First-principles data

ωB97M(2) with measured sublimation enthalpies predicts that the reaction 1/2 [Cu(iPr-amd)]2(g) + 1/2 AlH3(N(CH3)3)(g) → Cu(s) + 1/2 AlH2(iPr-amd)(g) + 1/2 HiPr-amd(g) + 1/2 N(CH3)3(g) (HiPr-amd: N,N'-diisopropylacetamidine, iPr-amd: N,N'-diisopropylacetamidinate) (remark: the same calculation in ωB97M-V missed its lab check) has a ΔH_rxn(298 K) of -0.46 eV.